Simulation summary

When LaCu3Al2 (P6/mmm) is calculated with HSE12s (remark: without LO-TO splitting), the highest zone-center phonon is 304 cm⁻¹.